First-principles data

SrLaN (space group P4/nmm)
functional: optB88-vdW
V/N: 29.3 Å3/atom

orthorhombic Ti2Ta2CoAl7 (space group Imm2), under biaxial strain of -0.5% in the (001) plane
functional: PET-OMat-S (machine-learned potential)
V/N: 15.4 Å3/atom

orthorhombic HfZrSe10 (space group Amm2), under biaxial strain of -3.6% in the (001) plane
functional: rVV10
V/N: 25.5 Å3/atom

tetragonal RbKCu2F6 (space group I422), 4 GPa
functional: MACE-MPA-0 (machine-learned potential)
V/N: 13.2 Å3/atom